First-principles data

DFT-r2SCAN gives AlNaS₂ (I4/mcm) a clamped-ion dielectric permittivity ε(∞) of 4.31. DFT-r2SCAN predicts that FeSiSe (Pmn21) has a clamped-ion dielectric permittivity ε(∞) of 20.71, a lowest optic-mode frequency ω_opt,min of 150 cm^-1, an ω_max(Γ) with LO–TO splitting of 472 cm^-1, a largest principal refractive index of 4.76 and an average transverse effective charge of iron of -5.46 e. DFT-r2SCAN predicts that ScTeCl (Cmcm) has a clamped-ion dielectric permittivity ε(∞) of 7.24. DFT-r2SCAN predicts that BeLiRbF₄ (P6₃) has a clamped-ion dielectric permittivity ε(∞) of 1.86. DFT-r2SCAN predicts that Al₂ZnSiP₄ (P4̄2m) has a clamped-ion dielectric permittivity ε(∞) of 8.26. DFT-r2SCAN predicts that ZrNI (Cc) has a clamped-ion dielectric permittivity ε(∞) of 5.81. DFT-r2SCAN gives TiZr₂GeO₈ (I4̄) a clamped-ion dielectric permittivity ε(∞) of 5.05, a lowest optic-mode frequency ω_opt,min of 154 cm^-1, an ω_max(Γ) with LO–TO splitting of 834 cm^-1, a largest principal refractive index of 2.29 and a maximum principal value of the zirconium Born effective charge tensor of 5.95 e. DFT-r2SCAN gives TlLiTe (Pnma) a clamped-ion dielectric permittivity ε(∞) of 10.61. DFT-r2SCAN gives TlSbO2 (C2/c) a clamped-ion dielectric permittivity ε(∞) of 5.33. DFT-PBEsol predicts that TiZnHo₂O₆ (P2₁/c) has a clamped-ion dielectric permittivity ε(∞) of 5.41, a frequency of the lowest-lying optic mode at the zone centre of 44 cm^-1, an ω_max(Γ) with LO–TO splitting of 706 cm^-1 and an average polar-mode frequency ⟨ω⟩ of 103 cm^-1. DFT-r2SCAN gives TaCu₂KS₄ (P2) a clamped-ion dielectric permittivity ε(∞) of 4.57. DFT-r2SCAN predicts that PdNa₂Te₂ (Cmc2₁) has a clamped-ion dielectric permittivity ε(∞) of 9.01, a frequency of the lowest-lying optic mode at the zone centre of 18 cm^-1 and an ω_max(Γ) with LO–TO splitting of 203 cm^-1. DFT-r2SCAN gives KSi₂BO₆ (I4₁/a) a clamped-ion dielectric permittivity ε(∞) of 2.43. DFT-r2SCAN gives Ti₂O₅C₂N₂ (Cm) a clamped-ion dielectric permittivity ε(∞) of 4.73. DFT-r2SCAN gives Li₂KBAs₂ (I4/mmm) a clamped-ion dielectric permittivity ε(∞) of 5.66. DFT-r2SCAN gives Ba₃AsN (P6₃/mmc) a clamped-ion dielectric permittivity ε(∞) of 8.97. DFT-r2SCAN predicts that Sc3Ga5O12 (Ia-3d) has a clamped-ion dielectric permittivity ε(∞) of 4.18, a frequency of the lowest-lying optic mode at the zone centre of 86 cm^-1, an ω_max(Γ) with LO–TO splitting of 795 cm^-1 and an average polar-mode frequency ⟨ω⟩ of 166 cm^-1. DFT-r2SCAN predicts that YBr₄O₃Cl (Pc) has a clamped-ion dielectric permittivity ε(∞) of 4.41. DFT-r2SCAN predicts that MgNa₂GeS₄ (Pc) has a clamped-ion dielectric permittivity ε(∞) of 4.25. DFT-r2SCAN predicts that Sr2Cu2HfS5 (C2/m) has a clamped-ion dielectric permittivity ε(∞) of 7.21, a frequency of the lowest-lying optic mode at the zone centre of 46 cm^-1 and an ω_max(Γ) with LO–TO splitting of 341 cm^-1. DFT-r2SCAN predicts that HgLi₂SBr₂ (Cmc2₁) has a clamped-ion dielectric permittivity ε(∞) of 3.57. DFT-r2SCAN predicts that PaPS (P2₁/c) has a clamped-ion dielectric permittivity ε(∞) of 17.06. DFT-r2SCAN predicts that BiCs₃Br₆ (P2₁/c) has a clamped-ion dielectric permittivity ε(∞) of 3.08. DFT-r2SCAN predicts that Bi₂Ba₂O₂Se₃ (C2/m) has a clamped-ion dielectric permittivity ε(∞) of 7.93, a frequency of the lowest-lying optic mode at the zone centre of 48 cm^-1, an ω_max(Γ) with LO–TO splitting of 566 cm^-1 and an average polar-mode frequency ⟨ω⟩ of 57 cm^-1.